Calculated properties

When a shorted capacitor of polar (Pca21) Hf0.5Zr0.5O2 (111) between Ru(0001) electrodes (6 cation planes thick, ordered alloy, hcp Ru strained to fit the film, abrupt single-domain model, polarization counted from cubic fluorite, with 1/2 F added for each outermost cation at its top interface, polarized away from the top interface, at the interface that the polarization points away from) is calculated with r2SCAN+rVV10 (remark: not checked against measurements), the areal density of O(film)–Ru(electrode) contacts is 13.3 per nm², the minimum distance between O in the film and Ru in the electrode is 2.02 Å, the mean interfacial bond length between film O and electrode Ru is 2.10 Å, the areal density of Zr(film)–Ru(electrode) contacts is 4.4 per nm², the minimum distance between Zr in the film and Ru in the electrode is 3.64 Å and the mean interfacial bond length between film Zr and electrode Ru is 3.72 Å.